First-principles data

crystal, space group, method, net magnetization [Bohr magnetons per atom]
hafnium nickel hydride Hf₃NiH₄, P4/mmm, r²SCAN, 0.00
intermetallic La₄Pt₃, I4̄3d, PBEsol, 0.00
YNi4Be, P-6m2, r²SCAN+rVV10, 0.00
lanthanum iridium iodide La₂IrI, R3̄m, r²SCAN+rVV10, 0.00
GaSnSbO6, P312, r²SCAN, 0.00
Ni3CoO4, I4/mmm, r²SCAN+U, 0.00
protactinium beryllium carbide PaBeC, Cmcm, r²SCAN, 0.00
zinc antimonide ZnSb₂, P4₃2₁2, r²SCAN+rVV10, 0.00
titanium dioxide(B), -, vdW-DF3-opt2, 0.00
BiO(HCO₂), Cmme, r²SCAN, 0.00
ThPo, P6̄m2, r²SCAN+rVV10, 0.00
intermetallic Rh₃InPb₂, P6̄m2, r²SCAN+rVV10, 0.00